compound & space group & system & method & result \\
\hline
ZrSi2N4 & R3m, rhombohedral & - & DFT-PBEsol & mean nearest-neighbour (NN) spacing 1.869 Å; lattice parameter along the a axis 5.744 Å; Zr-site bond distance averaged over the first neighbor shell 2.098 Å \\
ordered In0.5Al0.5Sb & P-4m2, tetragonal & (110) in-plane biaxial strain of +2%, no out-of-plane cell relaxation & DFT-PBEsol & mean nearest-neighbour (NN) spacing 2.753 Å; min. In–1NN distance 2.841 Å; maximum first-shell In–neighbour separation r_max 2.841 Å \\
Sc2O2Te & I4/mmm & +2% uniaxial strain along [001], other dimensions held & DFT-PBE & mean nearest-neighbour (NN) spacing 2.352 Å; min. Sc–1NN distance 2.109 Å; maximum first-shell Sc–neighbour separation r_max 2.109 Å \\
Pb2Hg & I4/mcm, tetragonal & constrained to the RhPb2 lattice & DFT (r2SCAN) & mean nearest-neighbour (NN) spacing 2.942 Å; mean bond length between the Hg site and its 10 nearest neighbours 2.942 Å \\
ScBN2 & Pmma, orthorhombic & constrained to the AlBN2 lattice & rVV10 & mean nearest-neighbour (NN) spacing 1.509 Å; mean bond length between the Sc site and its 3 nearest neighbours 1.849 Å \\
PbAs2Se2Te2 & R-3m, rhombohedral & constrained to the PbAs2S2Te2 lattice & rVV10 & mean nearest-neighbour (NN) spacing 2.880 Å; mean bond length between the Se site and its 6 nearest neighbours 2.960 Å \\
TiRuO4 & Cmmm, orthorhombic & constrained to the ZrTiO4 lattice & DFT-PBEsol & mean nearest-neighbour (NN) spacing 2.001 Å; mean bond length between the Ru site and its 6 nearest neighbours 2.017 Å \\
Ni3PtCo3Fe & P4mm, tetragonal & uniaxially strained by +2% along [001], zero transverse strain & DFT-PBE & mean nearest-neighbour (NN) spacing 2.534 Å; min. Ni–1NN distance 2.524 Å; maximum first-shell Ni–neighbour separation r_max 2.634 Å \\